Computed values

Compound & System & Theory & Result \\
\hline
monoclinic (P21/c) Hf0.5Zr0.5O2 with Al on 12.5% of the cation sites and Mo on 6.25% of the cation sites & stress-free, one quasi-random Hf13Zr13Al4Mo2O64 cell & r²SCAN+rVV10 & mean Bader charge on Al atoms 2.59 e; mean Bader charge on Hf atoms 2.72 e; mean Bader charge on Zr atoms 2.68 e; mean Bader charge on Mo atoms 2.84 e; mean Bader charge on O atoms -1.35 e \\
zinc blende Al0.75Sc0.25N with Ti on 8.33% of the cation sites and C on 8.33% of the anion sites & stress-free, one quasi-random Al32Sc12Ti4C4N44 cell & r²SCAN+rVV10 & mean Bader charge on Al atoms 2.48 e; mean Bader charge on Sc atoms 1.86 e; mean Bader charge on Ti atoms 1.91 e; mean Bader charge on N atoms -2.26 e; mean Bader charge on C atoms -2.40 e \\